TM run on Ta2Co5NiAl4 (#139) (remark: doubtful: it includes the strain energy of another functional's geometry) finished: energy of mixing ΔE_mix (reference states: TaCo3Al2 and TaNi3Al2, both in space group P4/mmm) = 2.267 meV/atom